{"formula": "the reaction OH* → H* + O* on Rh(211)", "xc": "RPBE//rev-vdW-DF2", "activation barrier from the adsorbed reactant [eV]": 1.09}
{"formula": "H2O(ads) → OH(ads) + H(ads) on Ru(0001) at an O precoverage of 7.9 nm⁻²", "case": "lateral cell area: 1.02 nm²", "xc": "RPBE//rev-vdW-DF2", "activation barrier from the adsorbed reactant [eV]": 1.15, "reverse activation barrier from the separately adsorbed products [eV]": 0.44, "energy of the transition state relative to the gas-phase reactant [eV]": 0.88, "energy of the transition state less that on the clean surface, both relative to the gas [eV]": 0.17}